When the second transition state in the aqueous cleavage of the Si-Sb bond of SiF3-SbH2 (a cluster model of antimony-doped silicon) by HF (3 further explicit waters, etchant at 1 mol/L, associative path; at this point: Si-O forms) is calculated with B3LYP-D4/C-PCM, the interatomic distance r(Si-Sb) for the bond to the departing group is 2.627 Å, the imaginary frequency magnitude is 71 cm^-1, the Si···O distance for the bond being formed is 2.740 Å and the angle between the forming bond and the leaving-group bond is 83 degrees.